{"compound": "CN adlayer on the Ru(10-15) surface", "system": "cell cross-section 1.35 nm^2", "method": "rev-vdW-DF2", "remark": "lies above a mixture of thinner and denser layers in rev-vdW-DF2", "mean formation energy per adsorbate (10.3 per nm², against CH4(g), NH3(g) and H2(g)) [eV]": 2.01}
{"compound": "gaseous RhCl3", "system": "name: rhodium trichloride", "method": "ωB97M-V//ωB97X-D3(BJ)", "remark": "a ground state's spin is unsure", "Rh 4d share of the orbital emptied by vertical ionization [%]": 54, "Cl 3p share of the orbital emptied by vertical ionization [%]": 45, "root-mean-square radius of the orbital emptied by vertical ionization [Å]": 1.7}
{"compound": "interstitial H in amorphous InGaZnO4", "system": "168-atom sample no. 6", "method": "DD-PBE0", "remark": "a learned potential made the glass; not checked against measurements", "transition level below conduction band (+1/-1, between each charge's most stable site, counting only the hydride at -1) [eV]": -0.55, "transition level below conduction band (+1/-1, between each charge's most stable site) [eV]": -0.39}
{"compound": "EtSH adsorbed on α-quartz SiO2(0001) with 9.7 geminal silanols per nm²", "system": "molecular adsorbate, areal density 0.70 nm⁻²", "method": "RPA+rSE@PBEsol//r²SCAN+rVV10", "remark": "the same calculation in CCSD(T)-corrected RPA+rSE missed its lab check", "adsorption energy (negative if bound) [eV]": -0.37}
{"compound": "Si–N bond cleavage in Si(NH2)3-NHSi(CH3)3 (a cluster model of SiCN) by HF together with H3O⁺ in aqueous solution", "system": "reactants plus 3 explicit H2O, preformed etchant complex conc. 1 M, associative mechanism", "method": "LC-ωPBE-D3(BJ)/SMD//B3LYP-D4", "remark": "this method missed its lab check", "Gibbs energy of the product complex relative to the separated reactants (25 °C) [kJ/mol]": -199.4}
{"compound": "monoclinic hafnium oxide", "system": "nearest-neighbor C(O)–C(O) pair, charge -1, spin 1/2, on the O site with 4 Hf at a mean 2.20 Å and the O site with 3 Hf at a mean 2.08 Å, about C1 symmetry, nucleus: Hf with 6 O at 2.10 to 2.20 Å and 1 C at 2.35 Å, 2.93 Å from the atom with the most spin", "method": "PBEsol on HSE06 geometries", "net spin on the atom (in its Voronoi cell) [electrons]": 0.060}
{"compound": "Sc-substituted GaN in the layered hexagonal phase, kept flat, with Sc at 8.33% cation-site occupancy", "system": "unstressed, disorder represented by a single Ga44Sc4N48 quasirandom cell", "method": "DFT-r2SCAN", "lattice constant a [Å]": 3.340, "lattice constant c [Å]": 4.695}
{"compound": "tungsten disilicide", "space_group": "#139", "system": "free-standing 0.82 nm diameter [110] nanowire, 18 atoms per unit cell, composition W6Si12, T = 300 K, transport along the wire axis", "method": "DFT-r2SCAN", "remark": "not checked against measurements; partly reconstructed from the ideal cut", "ballistic conductance (Fermi level shifted by -0.2 eV) [G₀]": 4.00, "ballistic conductance (Fermi level shifted by -0.1 eV) [G₀]": 4.03, "ballistic conductance (Fermi level shifted by +0.1 eV) [G₀]": 4.17, "ballistic conductance (Fermi level shifted by +0.2 eV) [G₀]": 4.87}
{"compound": "hydrogen-passivated silicon (001) 2×1 surface having SB steps with rebonded edge atoms", "system": "reaction SnH4(g) + H* → SnH3* + H2(g) (exchange with a surface group; the two bonds swap partners) at a surface Si atom that is rebonded to a step, periodic surface cell, 4.73 nm²", "method": "transition-state theory on HSE06-D3(BJ)//r²SCAN+rVV10 with a CCSD(T) cluster correction", "remark": "not checked against measurements; a lower path may exist", "log10 of the rate of crossing the barrier in s⁻¹ (from the gas at 1 Torr, per free site, 400 °C)": -13.7, "log10 of the rate of crossing the barrier in s⁻¹ (from the gas at 1 Torr, per free site, 600 °C)": -9.7, "log10 of the rate of crossing the barrier in s⁻¹ (from the gas at 1 Torr, per free site, 800 °C)": -7.2, "log10 of the rate of crossing the barrier in s⁻¹ (from the gas at 1 Torr, per free site, 1000 °C)": -5.4, "log10 of the rate constant of crossing the barrier in s⁻¹ (from the adsorbed state, 400 °C)": -6.5, "log10 of the rate constant of crossing the barrier in s⁻¹ (from the adsorbed state, 600 °C)": -2.1}
{"compound": "Zr(NEtMe)4 adsorbed on bare Ir(111)", "system": "molecular adsorbate, areal density 0.63 nm⁻²", "method": "vdW-DF2", "remark": "the same calculation in r2SCAN+rVV10 missed its lab check", "adsorption energy (negative if bound) [eV]": -1.99}
{"compound": "the bcc Mo(110) / B32 LiAl(110) junction", "system": "listed from the bottom up, matched at 4:1 surface cells, strained by up to 0.3%, close-packed rows parallel", "method": "PBEsol + Landauer transport", "remark": "the same calculation in r2SCAN missed its lab check on sharp joins of pure metals; an idealized interface", "specific resistance [fΩ m²]": 10.1, "mean electron reflection probability (incident from the lower Mo) [%]": 93.2, "mean electron reflection probability (incident from the upper LiAl) [%]": 68.4, "Landauer conductance per area [×10¹⁵ S/m²]": 0.08037}
{"compound": "ZnTe", "space_group": "F-43m", "system": "Al on Zn's site", "method": "r²SCAN+rVV10", "Bader charge of the Al atom (defect charge +1) [e]": 2.01, "Bader charge of the Al atom (defect charge -1) [e]": 0.86}